Computed values

Calculations on tetragonal Mg2CdZnO4 in No. 121 ((001) biaxial strain, ε = +2.4%) with r2SCAN+D3(BJ) yield a lowest zone-centre optic mode frequency (negative when imaginary) of 127.1 cm⁻¹, a one-third of the trace of the high-frequency dielectric tensor of 3.705 and a directionally averaged long-wavelength refractive index of 1.925. Calculations on cubic ErMnCo4 in No. 216 with hybrid DFT (HSE06) yield a magnetic moment of 2.3 μB/atom. With AM05, we obtain for orthorhombic CaMgRh2O2 in No. 69 a heat of formation of -1.1 eV/atom. With DD-r2SCANH+SOC, we obtain for trigonal Sr3Ga3Ge2SbO14 in No. 150 a theoretical Eg^dir of 6.877 eV. Calculations on pyrochlore Cd2Sb2O7 with PET-OMAD-S+D3(BJ) (machine-learned potential) yield an atomic volume of 12 Å3/atom. Calculations on hexagonal LaAlSn in No. 187 with hybrid DFT (HSE06) yield a lowest zone-centre optic mode frequency (negative when imaginary) of -63.49 cm⁻¹. Calculations on SnPb2CGe2 in I-4m2 (+1.8% shear strain between [001] and [110]) with DFT (PBEsol) yield a lowest zone-centre optic mode frequency (negative when imaginary) of 33.78 cm⁻¹. Calculations on tetragonal HfNb2VC4 in No. 123 with DFT (r2SCAN) yield a density ρ of 8.707 g cm⁻³, an avg. NN distance rNN of 2.227 Å, an a-axis lattice constant of 4.453 Å, a unit-cell parameter c of 4.456 Å and an average distance from the Nb site to its 6 nearest neighbors of 2.227 Å. With WC, we obtain for tetragonal KNaLiVSe4 in No. 82 an atomic volume of 27 Å3/atom. With DFT (PBEsol), we obtain for monoclinic Nb5Ga in No. 10 (remark: doubtful: it relaxed to a cell whose proportions differ from the given one's by over 8%) a mean density of states in a window of roughly ±0.2 eV centred on EF of 0.853 states/eV per atom, a Hill shear modulus of 56.20 GPa, a VRH Young's modulus of 152.5 GPa, a ν_VRH of 0.357, a longitudinal wave speed cL in a polycrystal of 5.391 km/s and a speed of sound (shear waves, polycrystal) of 2.544 km/s. With DFT (r2SCAN), we obtain for tetragonal Mg2CdZn2Se5 in No. 119 (remark: doubtful: two programs disagree under PBEsol) a refractive index difference ne − no of -0.022. Calculations on Nb4CoIr3 in I4/mmm with DFT (r2SCAN) yield a density ρ of 13.54 g cm⁻³, an avg. NN distance rNN of 2.773 Å, an a-axis lattice constant of 5.682 Å, a unit-cell parameter c of 7.649 Å, an average distance from Ir to its 12 nearest neighbors of 2.796 Å and an average distance from Co to its 12 nearest neighbors of 2.796 Å. With WC, we obtain for orthorhombic TlHBr in No. 71 a theoretical VBM–CBM gap of 2.7 eV. Calculations on tetragonal Rb2TaSI5 in No. 107 with hybrid DFT (HSE06) yield a heat of formation of -1.2 eV/atom. Calculations on Zr4Ta4HgAu3 in I4mm with DFT (LDA) yield a mean density of states in a window of roughly ±0.4 eV centred on EF of 0.848 states/eV per atom. Calculations on orthorhombic Sn2GePb5 in No. 35 ((001) biaxial strain, ε = +1%) with DFT (PBEsol) yield a mean density of states in a window of roughly ±0.2 eV centred on EF of 0.231 states/eV per atom, an elastic strain energy of 0.843 meV per atom and an average of the two in-plane principal stresses (tension taken as positive) of 0.341 GPa.